First-principles data

compound; case; theory; remark; SAM formation energy per molecule vs the unfunctionalized surface and gas-phase precursor (negative if exothermic) [eV]
pristine (111) facet of Ir; ordered monolayer of the phosphonic acid C11H25O3P (R-PO(OH)2 → RPO3H* + ½ H2, R = undecyl), coverage 3.93 molecules nm⁻², 1 per surface cell; optB88-vdW on rev-vdW-DF2 geometries; "not checked against measurements; a thicker slab probably binds a little more strongly"; -2.59